Computed values

In7HfPt12 [P3m1], far pair | optB88-vdW | near-Fermi-level density of states (DOS, window half-width ≈ 0.4 eV) 0.263 states/eV per atom
Rh3Ru11 [P3m1] | HISS | near-Fermi-level density of states (DOS, window half-width ≈ 0.4 eV) 0.660 states/eV per atom
RuBiF6 [R-3], tin incorporated on the ruthenium sublattice (Sn_Ru), 1 in 4 | GGA-PBEsol | near-Fermi-level density of states (DOS, window half-width ≈ 0.4 eV) 0.493 states/eV per atom | spin polarization near the Fermi level -57.55 % | net spin magnetization integrated over the cell 2.09 μ_B | highest spin magnetic moment among all atomic sites 0.502 μ_B
CaTi4O8 [R-3m], N substituting for O (site 2 of 2), 3.12% N | r²SCAN | near-Fermi-level density of states (DOS, window half-width ≈ 0.4 eV) 0.488 states/eV per atom
Ta9MoNb2C6 [P3m1], middle pair | GGA-PBEsol | near-Fermi-level density of states (DOS, window half-width ≈ 0.4 eV) 0.344 states/eV per atom
La3Co2Ni4 [C2/m] | HSE03 | near-Fermi-level density of states (DOS, window half-width ≈ 0.4 eV) 0.549 states/eV per atom
ScFeCo2C [P4/mmm] | OFR2 | near-Fermi-level density of states (DOS, window half-width ≈ 0.4 eV) 0.565 states/eV per atom | spin polarization near the Fermi level -14.12 % | highest spin magnetic moment among all atomic sites 0.718 μ_B
ordered Zr0.25Ti0.75N [Cmmm] | r²SCAN | near-Fermi-level density of states (DOS, window half-width ≈ 0.4 eV) 0.414 states/eV per atom
MoW2Ta3 [P3m1], vanadium incorporated on the molybdenum sublattice, 1 in 6 | r²SCAN | near-Fermi-level density of states (DOS, window half-width ≈ 0.4 eV) 0.765 states/eV per atom
Ge3Sb2SeTe5 [Cm] | r²SCAN (remark: doubtful) | near-Fermi-level density of states (DOS, window half-width ≈ 0.4 eV) 0.228 states/eV per atom
Y3CuGa2Al3 [P31m] | HSE06 | near-Fermi-level density of states (DOS, window half-width ≈ 0.4 eV) 0.340 states/eV per atom
LaRuIrAs2 [I-4m2] | rVV10+SOC | near-Fermi-level density of states (DOS, window half-width ≈ 0.4 eV) 0.608 states/eV per atom
L12-ordered Pt3Co, germanium incorporated on the platinum sublattice (Ge_Pt), 1 in 24 | r²SCAN | near-Fermi-level density of states (DOS, window half-width ≈ 0.4 eV) 0.727 states/eV per atom | spin polarization near the Fermi level -20.58 % | net spin magnetization integrated over the cell 22.85 μ_B | highest spin magnetic moment among all atomic sites 2.288 μ_B
MoNb2Ta5C8 [C2/m], scandium incorporated on the tantalum sublattice (Sc_Ta) (site 1 of 4), 1 in 10 | r²SCAN+D3(BJ) | near-Fermi-level density of states (DOS, window half-width ≈ 0.4 eV) 0.310 states/eV per atom
Sc3Ru2IrAl3 [P-62m] | HISS | near-Fermi-level density of states (DOS, window half-width ≈ 0.4 eV) 0.487 states/eV per atom
PtRu2Sc3 [P-3m1] | r²SCAN | near-Fermi-level density of states (DOS, window half-width ≈ 0.4 eV) 0.388 states/eV per atom
hP12-WB2 [P63/mmc], Ge substituting for W, 1 in 16 | HSE06 | near-Fermi-level density of states (DOS, window half-width ≈ 0.4 eV) 0.252 states/eV per atom
Rh3Cr2 [I4/mmm], neutral chromium antisite on the rhodium site (Cr_Rh) (next to 4 Cr and 8 Rh), 25-atom cell | MS-PBEl (remark: doubtful: the run may have ended in a false, metastable or unconverged electronic or spin state) | near-Fermi-level density of states (DOS, window half-width ≈ 0.4 eV) 0.928 states/eV per atom | spin polarization near the Fermi level 17.33 % | net spin magnetization integrated over the cell 12.88 μ_B | highest spin magnetic moment among all atomic sites 2.359 μ_B
ordered Pt2AgSe3.5S0.5 [C2], close pair | GFN1-xTB (tight binding) | near-Fermi-level density of states (DOS, window half-width ≈ 0.4 eV) 0.492 states/eV per atom | pair interaction energy E_int (negative values indicate attraction) -0.010 eV
Ag4Ni4Mg [I4/mmm] | BEEF-vdW | near-Fermi-level density of states (DOS, window half-width ≈ 0.4 eV) 1.120 states/eV per atom | spin polarization near the Fermi level -26.66 % | highest spin magnetic moment among all atomic sites 0.249 μ_B
Ag3PdHf2 [P4mm], neutral silver vacancy (V_Ag) (next to 4 Ag, 5 Hf and 1 Pd), 24-atom cell | r²SCAN+SOC | near-Fermi-level density of states (DOS, window half-width ≈ 0.4 eV) 0.423 states/eV per atom
Y2Ir3Ga [R-3m] | LDA | near-Fermi-level density of states (DOS, window half-width ≈ 0.4 eV) 0.630 states/eV per atom
Sr2FeAlO6 [P4/mmm], Ge substituting for Al, 1 in 4 | HSE06 (remark: doubtful) | near-Fermi-level density of states (DOS, window half-width ≈ 0.4 eV) 0.084 states/eV per atom | spin polarization near the Fermi level -25.65 % | net spin magnetization integrated over the cell 15.09 μ_B
SnSTe [I4_1md] | r²SCAN | near-Fermi-level density of states (DOS, window half-width ≈ 0.4 eV) 0.318 states/eV per atom
ZrGa2-type Al2Ti, antimony incorporated on the aluminum sublattice (Sb_Al) (site 1 of 3), 1 in 24 | LDA | near-Fermi-level density of states (DOS, window half-width ≈ 0.4 eV) 0.485 states/eV per atom
Al5NiPdCa [Imm2], neutral calcium vacancy (V_Ca), 32-atom cell | HSE06 | near-Fermi-level density of states (DOS, window half-width ≈ 0.4 eV) 0.322 states/eV per atom
Ga2Sc4CN [P-3m1], neutral nitrogen antisite on the scandium site (N_Sc) (next to 3 C), 32-atom cell | GGA-PBEsol | near-Fermi-level density of states (DOS, window half-width ≈ 0.4 eV) 0.585 states/eV per atom
NiCoPd2Ge2 [P-4m2] | HSE06 | near-Fermi-level density of states (DOS, window half-width ≈ 0.4 eV) 0.264 states/eV per atom
cobalt [Fm-3m], substitutional hafnium atom (Hf_Co), 6.25% Hf | v2-sregTM | near-Fermi-level density of states (DOS, window half-width ≈ 0.4 eV) 0.899 states/eV per atom | spin polarization near the Fermi level -69.48 % | net spin magnetization integrated over the cell 24.38 μ_B | highest spin magnetic moment among all atomic sites 1.885 μ_B
PdTa [P4/nmm], gadolinium incorporated on the tantalum sublattice (Gd_Ta), 1 in 16 | GGA-PBEsol | near-Fermi-level density of states (DOS, window half-width ≈ 0.4 eV) 0.534 states/eV per atom | spin polarization near the Fermi level -0.11 % | net spin magnetization integrated over the cell 6.998 μ_B | highest spin magnetic moment among all atomic sites 6.905 μ_B
In5IrZr [P4/mmm], yttrium incorporated on the zirconium sublattice (Y_Zr), 1 in 4 | r²SCAN-L | near-Fermi-level density of states (DOS, window half-width ≈ 0.4 eV) 0.408 states/eV per atom
Sr3ZrFe2O9 [P-3m1] | GGA-PBEsol | near-Fermi-level density of states (DOS, window half-width ≈ 0.4 eV) 0.312 states/eV per atom | spin polarization near the Fermi level -26.52 % | highest spin magnetic moment among all atomic sites 2.184 μ_B